Within r2SCAN with HSE06 band edges, S vacancy in Ag2BeSnS4 (I-4) (in the growth that favours it most) is found to have a formation energy for E<sub>F</sub> in the middle of the band gap of 1.36 eV.

Within r2SCAN+rVV10 with HSE06 band edges, Fe on Sc's site in Sc2Te3 (Fddd) (site 16g at 0.12 0.12 0.04) is found to have a free-to-bound emission linewidth at 300 K (electron capture in charge state 0) of 0.24 eV.

PNF<sub>2</sub> (110) (#36) (outermost layer F, subsurface F and P, from the bulk band edges) was studied in HSE06 hybrid DFT, where its ionization potential equals 8.69 eV.

Zn on S's site in Dy2ZnS4 (Pnma) (site 8d at 0.17 0.52 0.25) was studied in r2SCAN with HSE06 band edges (remark: further charges may be stable), where its no-phonon line energy for hole trapping by the defect in charge state 0 equals 2.38 eV, its reorganization energy for hole capture by the q = 0 defect equals 0.74 eV, its PL peak position for radiative hole capture by the 0 charge state equals 1.64 eV and its free-to-bound emission linewidth at 300 K (hole capture in charge state 0) equals 0.47 eV.